Calculated properties

formula, system, theory, result
second transition state in the aqueous cleavage of the Ge-O bond of Ge(OH)3-OSiH3 (a cluster model of SiGe's oxide) by water, "4 further explicit waters, in pure water, associative path; at this point: 2 H transfers", B3LYP-D4/C-PCM, interatomic distance r(Ge-O) for the bond to the departing group 1.888 Å; magnitude of the imaginary vibrational frequency 494 cm-1
Int-1 on the aqueous F⁻ pathway breaking the Ge-O bond of the cluster Ge(OGeH₃)₂(OH)-OGeH₃ (model of GeO₂), "3 further explicit waters, etchant at 1 mol/L, associative path; at this point: adduct", B3LYP-D4/C-PCM, interatomic distance r(Ge-O) for the bond to the departing group 1.805 Å; Ge–F bond distance (new bond) 1.924 Å; angle of the new bond relative to the bond to the leaving group 89 degrees
the second transition state in the aqueous cleavage of the Ge-O bond of Ge(OH)3-OGe(OH)3 (a cluster model of GeO2) by water, "6 further explicit waters, in pure water, associative path; at this point: H transfer", B3LYP-D4/C-PCM, interatomic distance r(Ge-O) for the bond to the departing group 1.804 Å; magnitude of the imaginary vibrational frequency 380 cm-1
the intermediate in the aqueous cleavage of the Ge-O bond of GeH(SiH3)2-OH (a cluster model of SiGe) by HF, "3 further explicit waters, etchant at 1 mol/L, associative path; at this point: adduct", B3LYP-D4/C-PCM, interatomic distance r(Ge-O) for the bond to the departing group 2.507 Å; Ge–F bond distance (new bond) 1.899 Å; angle of the new bond relative to the bond to the leaving group 173 degrees